First-principles data

Calculations on a complex of substitutional silicon on the hafnium site and substitutional tantalum on the hafnium site (SiHf–TaHf) in monoclinic HfO2 (charge 0, spin 1/2, about C1 symmetry, nucleus: O with 3 Hf at 2.06 to 2.14 Å, 2.72 Å from the atom with the most spin) with PBEsol on HSE06 geometries yield a ¹⁷O isotropic hyperfine coupling constant of -30.3 MHz, a ¹⁷O anisotropic HFCC A_aniso (A∥ = A_iso + 2A_aniso) of -3.07 MHz, an electric quadrupole interaction constant eQV_zz/h of O-17 of -0.99 MHz and a N↑ − N↓ in the atom's Voronoi cell of 0.039 electrons.
Calculations on the tantalum interstitial (Ta(i)) in alpha-Al2O3 (charge +2, spin 1/2, about Ci symmetry, nucleus: O with 4 Al at 1.88 to 2.21 Å and 1 Ta at 2.08 Å, 2.08 Å from the atom with the most spin, mean of 2 alike) with DD-PBE0 on HSE06 geometries (remark: this charge is never the stable one) yield a ¹⁷O isotropic hyperfine coupling constant of 2.84 MHz, a ¹⁷O anisotropic HFCC A_aniso (A∥ = A_iso + 2A_aniso) of -3.79 MHz, an electric quadrupole interaction constant eQV_zz/h of O-17 of -1.19 MHz and a N↑ − N↓ in the atom's Voronoi cell of 0.032 electrons.
Calculations on a complex of substitutional scandium on the zirconium site and substitutional tantalum on the zirconium site (ScZr–TaZr) in monoclinic ZrO2 (charge +1, spin 1/2, about C1 symmetry, nucleus: O with 3 Zr at 2.05 to 2.20 Å, 2.71 Å from the atom with the most spin) with HSE06 hybrid DFT yield a ¹⁷O isotropic hyperfine coupling constant of -10.5 MHz, a ¹⁷O anisotropic HFCC A_aniso (A∥ = A_iso + 2A_aniso) of -9.34 MHz, an electric quadrupole interaction constant eQV_zz/h of O-17 of -1.49 MHz, a quadrupolar asymmetry parameter η_Q of 0.74, a N↑ − N↓ in the atom's Voronoi cell of 0.053 electrons and a net s-electron spin within the atom's projector augmented-wave sphere of 0.002 electrons.
With PBEsol on HSE06 geometries, we obtain for substitutional cobalt on the titanium site (CoTi) in anatase TiO2 (charge 0, spin 1/2, about C2v symmetry, nucleus: O with 1 Co at 1.77 Å and 2 Ti at 2.00 Å, 1.77 Å from the atom with the most spin) (remark: a lower, rearranged state exists) a ¹⁷O isotropic hyperfine coupling constant of -7.76 MHz, a ¹⁷O anisotropic HFCC A_aniso (A∥ = A_iso + 2A_aniso) of -33.1 MHz, an electric quadrupole interaction constant eQV_zz/h of O-17 of -3.16 MHz and a N↑ − N↓ in the atom's Voronoi cell of 0.202 electrons.
Calculations on substitutional tungsten on the gallium site (WGa) in InGaZnO4 (space group P2/m, No. 10) (Ga and Zn ordered in rows, charge +1, spin 1, about Cs symmetry, nucleus: O with 1 Ga at 1.92 Å, 1 W at 1.93 Å and 1 Zn at 2.04 Å, 1.93 Å from the atom with the most spin, mean of 2 alike) with PBEsol on HSE06 geometries yield a ¹⁷O isotropic hyperfine coupling constant of -6.53 MHz, a ¹⁷O anisotropic HFCC A_aniso (A∥ = A_iso + 2A_aniso) of -4.14 MHz, an electric quadrupole interaction constant eQV_zz/h of O-17 of 4.58 MHz and a N↑ − N↓ in the atom's Voronoi cell of 0.072 electrons.
Calculations on a complex of substitutional aluminum on the germanium site and the hydrogen interstitial (Al(Ge)–H(i)) in hexagonal GeO2 (charge +1, spin 1/2, about C1 symmetry, nucleus: O with 1 Al at 1.82 Å and 1 Ge at 1.83 Å, with the most spin) with r2SCAN on HSE06 geometries (remark: HSE06, which gave the structure, may spread the hole too far; in a test radical the isotropic part was over 25% off the all-electron value) yield a ¹⁷O isotropic hyperfine coupling constant of -77.5 MHz and a ¹⁷O anisotropic HFCC A_aniso (A∥ = A_iso + 2A_aniso) of -98.7 MHz.
Calculations on Bi on Si's site in alpha-quartz SiO2 (space group P3221) (charge 0, spin 1/2, about C1 symmetry, nucleus: O with 1 Si at 1.62 Å and 1 Bi at 2.07 Å, 3.94 Å from the atom with the most spin) with DD-PBE0 on HSE06 geometries yield a ¹⁷O isotropic hyperfine coupling constant of -98.9 MHz, a ¹⁷O anisotropic HFCC A_aniso (A∥ = A_iso + 2A_aniso) of -44.5 MHz, an electric quadrupole interaction constant eQV_zz/h of O-17 of -6.04 MHz and a N↑ − N↓ in the atom's Voronoi cell of 0.250 electrons.
Calculations on a complex of substitutional fluorine on the oxygen site and substitutional titanium on the magnesium site (FO–TiMg) in MgO (charge +1, spin 1, about C4v symmetry, nucleus: O with 5 Mg at 2.09 to 2.14 Å and 1 Ti at 2.13 Å, 2.13 Å from the atom with the most spin, mean of 4 alike) with HSE06 hybrid DFT yield a ¹⁷O isotropic hyperfine coupling constant of 1.04 MHz, a ¹⁷O anisotropic HFCC A_aniso (A∥ = A_iso + 2A_aniso) of -2.14 MHz, an electric quadrupole interaction constant eQV_zz/h of O-17 of 0.38 MHz, a quadrupolar asymmetry parameter η_Q of 0.21, a N↑ − N↓ in the atom's Voronoi cell of 0.035 electrons and a PAW-sphere p spin population of the atom of 0.006 electrons.
Calculations on a complex of substitutional aluminum on the lanthanum site and a vacancy on the oxygen sublattice (AlLa–VO) in hexagonal La2O3 (charge -2, spin 1, on the O site with 4 La at a mean 2.39 Å, about C1 symmetry, nucleus: O with 4 La at 2.32 to 2.43 Å, 4.65 Å from the atom with the most spin, mean of 2 alike) with r2SCAN on HSE06 geometries (remark: the ground state is unsure; probably depends on the cell's size; in a test radical the isotropic part was over 25% off the all-electron value) yield a ¹⁷O isotropic hyperfine coupling constant of -2.35 MHz and a ¹⁷O anisotropic HFCC A_aniso (A∥ = A_iso + 2A_aniso) of -1.97 MHz.
Calculations on C on O's site next to Ti on Hf's site in HfZrO4 (space group Pc) (polar orthorhombic phase, Hf and Zr in alternate (001) planes, charge +1, spin 1/2, on the O site with 2 Hf and 1 Zr at a mean 2.11 Å, about C1 symmetry, nucleus: O with 1 C at 1.38 Å, 1 Ti at 1.98 Å and 1 Zr at 2.27 Å, 1.38 Å from the atom with the most spin) with HSE06 hybrid DFT (remark: this charge is never the stable one) yield a ¹⁷O isotropic hyperfine coupling constant of -17.4 MHz, a ¹⁷O anisotropic HFCC A_aniso (A∥ = A_iso + 2A_aniso) of -26.3 MHz, an electric quadrupole interaction constant eQV_zz/h of O-17 of -5.79 MHz, a quadrupolar asymmetry parameter η_Q of 0.34, a N↑ − N↓ in the atom's Voronoi cell of 0.155 electrons and a net s-electron spin within the atom's projector augmented-wave sphere of 0.003 electrons.
With DD-PBE0 on HSE06 geometries, we obtain for a complex of substitutional iron on the gallium site and substitutional hafnium on the gallium site (FeGa–HfGa) in monoclinic Ga2O3 (charge +1, spin 5/2, on the Ga site with 6 O at a mean 2.00 Å and the Ga site with 6 O at a mean 2.00 Å, about C1 symmetry, nucleus: O with 2 Ga at 1.84 to 1.95 Å and 1 Fe at 1.92 Å, 1.92 Å from the atom with the most spin) a ¹⁷O isotropic hyperfine coupling constant of -14.0 MHz, a ¹⁷O anisotropic HFCC A_aniso (A∥ = A_iso + 2A_aniso) of -2.65 MHz, an electric quadrupole interaction constant eQV_zz/h of O-17 of 4.18 MHz and a N↑ − N↓ in the atom's Voronoi cell of 0.155 electrons.